First-principles data

Compound	Space group	Theory	Remark	E<sub>form</sub> [eV per atom]
Ba<sub>4</sub>SrAu	P2<sub>1</sub>/m	r2SCAN	-	-0.2
Zr3VN	C2/m	r2SCAN	-	-0.7
Ba<sub>3</sub>La<sub>3</sub>YO<sub>9</sub>	R3	HSE06	-	-3.2
Pd<sub>2</sub>Sn<sub>4</sub>Sb	R-3m	r2SCAN+SOC	doubtful: it includes the strain energy of another functional's geometry	-0.2
Mn<sub>5</sub>BeTe<sub>6</sub>	Cm	HSE06	not the ground state	-0.7
CaMn<sub>4</sub>Ge<sub>6</sub>	I-42m	MACE-MPA-0 (machine-learned potential)	-	-0.2
Ca<sub>6</sub>Sb<sub>5</sub>P	P31m	PBEsol	-	-0.9
Ti<sub>2</sub>CF<sub>2</sub> MXene	-	PET-MAD-S 1.6 (machine-learned potential)	doubtful: it includes the strain energy of another functional's geometry	-2.5
Ti2PS2	R-3m	HSE06+D3(BJ)	doubtful: it includes the strain energy of another functional's geometry	-1.4
LaPdMnGe2	I-4m2	PBEsol	-	-0.7
Pt<sub>4</sub>CuGa	C2/m	r2SCAN+SOC	doubtful: it includes the strain energy of another functional's geometry	-0.3
Np<sub>2</sub>Pd<sub>2</sub>In	P4/mbm	LDA	not the ground state	0.1
Cu<sub>6</sub>InO<sub>8</sub>	Fm-3m	SevenNet-l3i5 (machine-learned potential)	-	-0.8
Zr<sub>3</sub>Pt<sub>3</sub>AlGa<sub>2</sub>	Amm2	PBEsol	-	-1.0
Cs<sub>2</sub>NiBr<sub>5</sub>	I4mm	vdW-DF-C09	doubtful: it includes the strain energy of another functional's geometry	-1.5
LaY5As3P3	Cm	HSE06	doubtful: it includes the strain energy of another functional's geometry	-1.8
Y<sub>4</sub>Zn<sub>3</sub>Ga	R-3m	r2SCAN	-	-0.5
Ge<sub>3</sub>O<sub>4</sub>	Pbam	HSE06	-	-1.3
Ti4Co3IrRh4	P2/c	HSE06	doubtful: it includes the strain energy of another functional's geometry	-0.5
SrY2F8	C2	LDA	doubtful: it includes the strain energy of another functional's geometry	-4.3
ScRh<sub>2</sub>Pt	P4/mmm	LAK	-	-0.8
Bi<sub>4</sub>Se<sub>3</sub>O<sub>4</sub>	Amm2	AM05	doubtful: it includes the strain energy of another functional's geometry	-0.8
Pt5Pd	P4/mmm	LDA	doubtful: it includes the strain energy of another functional's geometry	0.0
Sc<sub>2</sub>RuSn	P4/mmm	r2SCAN+SOC	-	-0.7